Simulation summary

r²SCAN+D3(BJ) gives HfSSe (space group #156) (P3m1 site ordering, fraction of unlike pairs = 50%) a lattice constant a of 3.683 Å, a lattice constant c of 24.14 Å, a density of 6.782 g/cm³ and a mean distance to the nearest neighbour of 2.577 Å.
DFT-PBEsol predicts that Li2TaSbO6 (space group R3) (+1.5% shear strain between [0001] and [11-20]) has a mean distance to the nearest neighbour of 1.966 Å, a shortest distance from Li to its first shell of neighbours of 1.977 Å and a longest distance from Li to its first shell of neighbours of 2.015 Å.
DFT-PBEsol predicts that ordered Ge0.25Si0.75O2 (space group #10) (uniaxial [100] strain of -2.4%) has a lattice constant a of 4.145 Å, a lattice constant b of 2.743 Å, a lattice constant c of 8.610 Å, a density of 4.833 g/cm³, a mean distance to the nearest neighbour of 1.790 Å and a shortest distance from Ge to its first shell of neighbours of 1.843 Å.
DFT-r2SCAN predicts that CdZnO2 (space group R3m) (+1.5% biaxial strain in the (10-10) plane) has a volume of 14 Å³/atom.
DFT-PBEsol gives Fe3Si (space group Fm-3m) (on the lattice of Fe3Ga) a mean distance to the nearest neighbour of 2.467 Å and a mean distance from the Si site to its 8 nearest neighbours of 2.467 Å.
GW (G0W0 from PBE) predicts that HfGe3O8 (space group #111) has a calculated band gap of 3.3 eV.
DFT-r2SCAN gives WMoP2As2 (space group #8) ((100) biaxial strain, ε = +2%) a lattice constant a of 11.36 Å, a lattice constant b of 3.295 Å, a lattice constant c of 5.266 Å, a density of 8.287 g/cm³, a mean distance to the nearest neighbour of 2.369 Å and a shortest distance from As to its first shell of neighbours of 2.301 Å.
PET-OMat-S (machine-learned potential) gives wurtzite AlAs (space group #186) ((10-10) biaxial strain, ε = +1.2%) an energy relative to the unstrained cell of 2.936 meV/atom and a mean in-plane stress, positive in tension of 1.673 GPa.
DFT-r2SCAN predicts that Fe3GaC (space group Pm-3m) (no spin) (remark: doubtful) has a density of states within about 0.4 eV of the Fermi level of 1.020 states/eV per atom.
DFT-PBE predicts that Zr3Si3N8 (space group #174) ((0001) biaxial strain, ε = -0.8%) has a lattice constant a of 8.331 Å, a lattice constant c of 3.187 Å, a density of 4.074 g/cm³, a mean distance to the nearest neighbour of 1.840 Å, a shortest distance from Zr to its first shell of neighbours of 2.007 Å and a longest distance from Zr to its first shell of neighbours of 2.116 Å.
DFT-PBE gives NbRuCoAl (space group #99) a lowest optical phonon at the zone centre (negative if imaginary) of 154.2 cm⁻¹.
PET-OMat-S (machine-learned potential) gives PbZn4Se5 (space group #139) a formation energy of -0.4 eV/atom.
DFT-PBE gives Ga2ScB3N6 (space group #156) a volume of 9 Å³/atom.
CHGNet 0.3.0 (machine-learned potential) predicts that V2W3C2N3 (space group Pm) (-1.5% biaxial strain in the (001) plane) has an energy relative to the unstrained cell of 4.966 meV/atom and a mean in-plane stress, positive in tension of -5.367 GPa.
revTPSS predicts that NiAgCu2 (space group #166) has a density of states within about 0.2 eV of the Fermi level of 0.527 states/eV per atom, a mean Fermi velocity of 5.550 10⁵ m/s, a spin polarisation near the Fermi level of -15.89 % and a largest spin moment on one atom of 0.212 μB.
DFT-r2SCAN predicts that Zr2S2SeTe (space group #156) (remark: doubtful: it includes the strain energy of another functional's geometry) has a formation energy of -1.3 eV/atom.